Q: What does r2SCAN-L give for Be(Cu) in Ba2CuO3 (space group Immm) (1 of 5 replaced) (remark: doubtful: a missing or small moment may come from starting with too little spin, or none)?
A: The density of states within about 0.4 eV of the Fermi energy is 0.070 states/eV per atom.

Task: estimate the HSE12s result for the Sr3PtGa3Ge2(10-10) surface (space group P-62m) (18.6 Å slab) (remark: doubtful: it includes the strain energy of another functional's geometry).
Answer: γ_surf 0.79 J m-2

Q: What does LDA give for the (010) surface of RbK2Cl3 (space group Immm) (6.4 Å film) (remark: doubtful: it includes the strain energy of another functional's geometry)?
A: The γ_surf is 0.18 J m-2.

Task: estimate the PBEsol result for neutral V(Sb) in Ca2MgSbBi (space group Cmc21) (30-atom supercell, referenced to the pure elements).
Answer: energy of formation 3.25 eV

Q: What does r2SCAN give for Nb(Ti) in HfTi2B4 (space group Immm) (1 of 10 replaced)?
A: The substitution energy is -0.01 eV.

Q: What does r2SCAN give for the MnCoGe(10-10) surface (space group P63/mmc) (10.4 Å slab) (remark: doubtful)?
A: The E_vac − E_F is 4.67 eV.

Task: estimate the rev-vdW-DF2 result for W(Mo) in Hf2MoZn2 (space group Cmmm) (1 of 7 replaced) (remark: doubtful: it includes the strain energy of another functional's geometry).
Answer: substitution energy 0.42 eV

Task: estimate the TM result for P(S) (site 2 of 5) in a sheet of ZrSn4S10 (1 of 20 replaced) (remark: doubtful: it includes the strain energy of another functional's geometry).
Answer: substitution energy 2.42 eV

Task: estimate the HSE06 result for the SrH4N2(001) surface (space group I41/amd) (13.6 Å slab).
Answer: calculated lowest direct band-gap energy E_dir 3.377 eV

Q: What does MGGAC give for the Y3Au2Zn(110) surface (space group P4/mmm) (7.5 Å slab) (remark: doubtful)?
A: The density of states within about 0.2 eV of the Fermi energy is 0.949 states/eV per atom.

Task: estimate the HSE06 result for the SrMg2AuGa(100) surface (space group I4mm) (6.6 Å slab).
Answer: calculated E_g 0.00 eV

Q: What does HSEsol give for neutral v(Ru) in MgVRu2 (space group P4/mmm) (periodic cell with 32 atoms)?
A: The density of states within about 0.4 eV of the Fermi energy is 0.454 states/eV per atom.